Simulation summary

Calculations on CsScO2 [R-3m] with DFT-HSE06 yield a calculated band gap of 3.63 eV. Calculations on U2PN2 [No. 164] with HSE12 yield a calculated band gap of 0.00 eV. With rVV10, we obtain for CH3N3O2Se [No. 2] (+0.8% equibiaxial strain in (010)) a calculated band gap of 2.85 eV. Calculations on HfZr4CN4 [No. 160] (+1% uniaxial strain parallel to [1-100]) with DFT-PBEsol yield a calculated band gap of 0.00 eV. With DFT-HSE06, we obtain for SrO2 [No. 139] a calculated band gap of 4.62 eV. Calculations on La3Mn2N3P2 [No. 139] with DFT-HSE06 yield a calculated band gap of 0.00 eV. Calculations on ScFeO3 [No. 99] with r2SCAN+rVV10 yield a calculated band gap of 1.78 eV. With DFT-HSE06, we obtain for TiMnCrO6 [P312] (+1.2% shear strain between [0001] and [1-100]) (remark: not the ground state) a calculated band gap of 1.73 eV.